compound & case & theory & remark & mean core-level binding-energy shift ΔE$_{B}$ of O 1s (3 sites bonded to 3 Ga and 1 Zn, zero at the O average of the defect-free film) [eV] & mean core-level binding-energy shift ΔE$_{B}$ of O 1s (3 sites bonded to 1 Ga and 3 Zn, zero at the O average of the defect-free film) [eV] \\
\hline
amorphous ternary oxide containing gallium and zinc in a mole ratio of 2 to 1 & O atom (of those within 4 Å) whose 1s level changes most at an O vacancy (charge +2) & LAK ΔSCF on r²SCAN geometries & not checked against measurements; a learned potential made the glass; without the cell's charged background, about 0.2 eV higher per unit of positive charge; some sites include a lasting rearrangement of the glass & 0.51 & 0.32 \\